Compound & Symmetry & Case & Functional & Remark & Result \\
\hline
hafnium(IV) silicate & I41/amd & boron–yttrium defect pair (B_Si–Y_Hf), charge -1, spin 1/2, about Cs symmetry, nucleus: O with 1 B at 1.49 Å and 2 Hf at 2.21 to 2.45 Å, 2.04 Å from the atom with the most spin & DD-PBE0 on HSE06 geometries & the sign means little, as η is near 1 & quadrupole coupling eQVzz/h of ¹⁷O 9.08 MHz \\
alpha-aluminium oxide & - & carbon–hafnium defect pair (C_O–Hf_Al), charge 0, spin 1/2, about C1 symmetry, nucleus: O with 4 Al at 1.86 to 1.97 Å, 2.63 Å from the atom with the most spin & r2SCAN on HSE06 geometries & - & quadrupole coupling eQVzz/h of ¹⁷O 2.08 MHz; net spin on the atom (in its Voronoi cell) 0.037 electrons \\
monoclinic gallia & - & chlorine–lithium defect pair (Cl_O–Li_Ga), charge 0, spin 1/2, on the Ga site with 4 O at a mean 1.84 Å and the O site with 3 Ga at a mean 1.91 Å, about C1 symmetry, nucleus: O with 1 Li at 1.88 Å and 2 Ga at 1.89 to 2.00 Å, with the most spin & r2SCAN on HSE06 geometries & - & quadrupole coupling eQVzz/h of ¹⁷O -10.3 MHz; net spin on the atom (in its Voronoi cell) 0.721 electrons \\
hafnium zirconate & Pc & strontium–vacancy defect pair (Sr_Hf–V_O), polar orthorhombic phase, Hf and Zr in alternate (001) planes, charge +1, spin 1/2, on the O site with 2 Hf and 1 Zr at a mean 2.11 Å, about C1 symmetry, nucleus: O with 1 Hf at 2.11 Å, 2 Zr at 2.17 to 2.18 Å and 1 Sr at 2.72 Å, 2.67 Å from the atom with the most spin & r2SCAN on HSE06 geometries & this charge is never the stable one; the sign means little, as η is near 1 & quadrupole coupling eQVzz/h of ¹⁷O -1.68 MHz \\
monoclinic ZrO2 & P21/c & La on Zr's site next to Si on Zr's site, charge 0, spin 1/2, about C1 symmetry, nucleus: O with 3 Zr at 2.03 to 2.14 Å, 2.66 Å from the atom with the most spin & r2SCAN on HSE06 geometries & a lower, rearranged state exists & quadrupole coupling eQVzz/h of ¹⁷O -0.43 MHz; net spin on the atom (in its Voronoi cell) 0.048 electrons \\
baddeleyite-type hafnium dioxide & - & silicon–nitrogen defect pair (Si_Hf–N_i), charge +2, spin 1/2, about C1 symmetry, nucleus: O with 3 Hf at 2.05 to 2.13 Å, 2.51 Å from the atom with the most spin & DFT-HSE06 & the sign means little, as η is near 1 & quadrupole coupling eQVzz/h of ¹⁷O 0.47 MHz; field-gradient asymmetry η 1 \\
hexagonal lanthanum(III) oxide & P-3m1 & nitrogen–vacancy defect pair (N_O–V_La), charge -3, spin 1/2, on the O site with 6 La at a mean 2.73 Å, about C1 symmetry, nucleus: O with 3 La at 2.28 to 2.31 Å, 3.44 Å from the atom with the most spin, mean of 2 alike & DFT-HSE06 & the sign means little, as η is near 1 & quadrupole coupling eQVzz/h of ¹⁷O 0.96 MHz; field-gradient asymmetry η 0.90 \\